## m-hafnium oxide, S–Sn defect pair (S_{O}–Sn_{Hf})
HSE results
remark: a level of S_O–Sn_Hf may be missing
magnetic moment (q = +4): 0 Bohr magnetons
magnetic moment (q = +2): 0 Bohr magnetons
magnetic moment (q = 0): 0 Bohr magnetons
magnetic moment (q = -2): 0 Bohr magnetons